First-principles data

Q: What does r2SCAN+rVV10 give for the point defect Bi<sub>S</sub> in ordered GeSe<sub>0.75</sub>S<sub>0.25</sub> in P-1 (alloy with an ordered atomic arrangement)?
A: The Bader charge of the Bi atom in charge state +1 is 0.22 e, the Bader charge of the Bi atom in charge state 0 is 0.01 e and the Bader charge of the Bi atom in charge state -1 is -0.11 e.

Task: estimate the HSE06 + one-dimensional multiphonon theory result for the Ti<sub>Hf</sub>–V<sub>O</sub> pair in baddeleyite-type HfO<sub>2</sub> (at the O site with 3 Hf neighbors (average distance 2.08 Å), spin moment 1 μB in the +1 charge state and 2 μB in the 0 charge state) (remark: a real capture probably passes through an excited state; near or past the s-wave limit, so it only shows fast capture; such values missed their lab check badly, and real capture can be far faster).
Answer: direct NMP electron capture cross section, 300 K, charge state +1 4.9e-14 cm², direct NMP electron capture cross section, 150 K, charge state +1 6.4e-14 cm², direct NMP electron capture cross section, 450 K, charge state +1 4.5e-14 cm², C<sub>n</sub> (300 K, direct multiphonon capture, defect charge q = +1 before capture) 4.6e-07 cm³/s and activation energy of the electron capture cross-section near 300 K, charge state +1 -0.01 eV

Q: What does r²SCAN give for WC in P-6m2 (WC prototype, fully relaxed shear in the (11-20)[0001] slip system)?
A: The minimum phonon frequency over q-points commensurate with a small supercell at a shear strain of 17.5% (excluding acoustic modes at Γ, imaginary given as negative) is 1.97 THz.

Q: What does PBEsol on r2SCAN geometries give for the point defect Y<sub>Rh</sub> in RhSi in Pnma (remark: not checked against measurements; may not be converged with the cell's size)?
A: The Y impurity formation energy, referenced to bulk Y and bulk Rh is 2.68 eV.